Simulation summary

Calculations on SrScCuS3 [Cmcm] with DFT-PBE (remark: doubtful: it includes the strain energy of another functional's geometry) yield a ΔEf of -1.61 eV atom⁻¹.
With MACE-MPA-0 (machine-learned potential), we obtain for Pb3CdS2Te2 [P4/mmm] a ΔEf of -0.38 eV atom⁻¹.
With PBE+D3(BJ), we obtain for AuGaSSe [P-6m2] a ΔEf of -0.11 eV atom⁻¹.
With PET-MAD-S 1.6 (machine-learned potential), we obtain for ordered Ge0.25Si0.75C [Cm] a ΔEf of -0.15 eV atom⁻¹.